Task: estimate the hybrid DFT (HSE06) result for 2-manganese tetraphosphide ((010) biaxial strain, ε = -2%).
Answer: calculated E_gap 1.58 eV
Experiment gives unstrained MnP4 (monoclinic 8-layer (8L), C2/c) a band gap of 0.28 eV (single crystal, thermal gap, twice the resistivity activation energy, resistivity vs temperature).

Q: What does PBEsol+DMFT give for Mn2PtGe [#123] (uniaxial strain ∥ [100]: -2.4%)?
A: The calculated E_gap is 0.00 eV.

Task: estimate the HISS+SOC result for Cs2AuAs [#63] (at 4 GPa).
Answer: calculated E_gap 1.25 eV

Task: estimate the TASK result for LiGaSeS [#24].
Answer: calculated E_gap 4.15 eV